First-principles data

formula  space group  functional  remark  result  experimental value
triclinic MgAs₄S₈  P-1  r²SCAN+D3(BJ)  -  density 3.299 g cm⁻³; average distance from each atom to its closest neighbor 2.334 Å; lattice parameter a 6.839 Å; b lattice parameter 7.164 Å; unit-cell edge length c 7.841 Å; average S-site bond length (first coordination sphere) 2.415 Å  -
tetragonal InAg₂Sb  P4/mmm  DFT-r2SCAN  -  density 7.908 g cm⁻³; average distance from each atom to its closest neighbor 2.860 Å; lattice parameter a 4.045 Å; unit-cell edge length c 5.804 Å; average distance from the Ag site to its 6 nearest neighbors 2.874 Å  -
Na2FeSnSe4  I-4  DFT-PBEsol  not the ground state  density 3.968 g cm⁻³; average distance from each atom to its closest neighbor 2.528 Å; lattice parameter a 6.671 Å; unit-cell edge length c 10.09 Å; average distance from the Fe site to its 4 nearest neighbors 2.365 Å  -
NaLiTlPO4  I-4  DFT-HSE06  -  density 5.092 g cm⁻³; average distance from each atom to its closest neighbor 1.869 Å; lattice parameter a 5.397 Å; unit-cell edge length c 7.372 Å; average distance from the Li site to its 4 nearest neighbors 2.020 Å  -
trigonal Hf₃PtS₆Se₂  P3m1  r²SCAN+rVV10  -  density 6.638 g cm⁻³; average distance from each atom to its closest neighbor 2.524 Å; lattice parameter a 3.638 Å; unit-cell edge length c 23.60 Å; average distance from the Hf site to its 6 nearest neighbors 2.557 Å  -
orthorhombic ordered Hf₂Te₀.₅S₀.₅  Amm2  DFT-r2SCAN  -  density 11.25 g cm⁻³; average distance from each atom to its closest neighbor 2.758 Å; lattice parameter a 12.31 Å; b lattice parameter 6.955 Å; unit-cell edge length c 12.05 Å  -
rhombohedral Rb₂KHg₃Bi₂  R-3m  DFT-r2SCAN  -  density 6.980 g cm⁻³; average distance from each atom to its closest neighbor 3.413 Å; lattice parameter a 6.356 Å; unit-cell edge length c 25.09 Å  -
monoclinic Mo₄Ru₅Ag  C2/m  DFT-r2SCAN  -  density 11.29 g cm⁻³; average distance from each atom to its closest neighbor 2.624 Å; lattice parameter a 13.96 Å; b lattice parameter 3.948 Å; unit-cell edge length c 5.406 Å; conventional-cell β 100.4 °  -
monoclinic AgInTe₂  P2₁  DFT-r2SCAN  -  density 5.792 g cm⁻³; average distance from each atom to its closest neighbor 2.774 Å; lattice parameter a 7.903 Å; b lattice parameter 7.548 Å; unit-cell edge length c 9.187 Å; conventional-cell β 90.19 °  AgInTe2 (chalcopyrite, I-42d): density = 6.12 g/cm³ (X-ray)
trigonal W₂MoSe₂Te₄  P3m1  r²SCAN+rVV10  -  density 8.440 g cm⁻³; average distance from each atom to its closest neighbor 2.664 Å; lattice parameter a 3.462 Å; unit-cell edge length c 21.46 Å; average distance from the W site to its 6 nearest neighbors 2.713 Å  -
In3Al3Sb2As4  P3m1  DFT-r2SCAN  -  density 4.819 g cm⁻³; average distance from each atom to its closest neighbor 2.570 Å; lattice parameter a 4.287 Å; unit-cell edge length c 20.98 Å; average distance from the Sb site to its 4 nearest neighbors 2.671 Å  -
rhombohedral LuGe₃O₆H₃  R3m  DFT-r2SCAN  -  density 4.338 g cm⁻³; average distance from each atom to its closest neighbor 1.410 Å; lattice parameter a 11.64 Å; unit-cell edge length c 4.812 Å; average distance from the Lu site to its 6 nearest neighbors 2.244 Å  -